## Li2SiN2 (I4/mmm)
GW (G₀W₀@PBE) results
computed E_g^dir: 3.196 eV

## chalcopyrite ZnSnN2 (I-42d)
evGW0@r2SCAN results
computed E_g^dir: 0.972 eV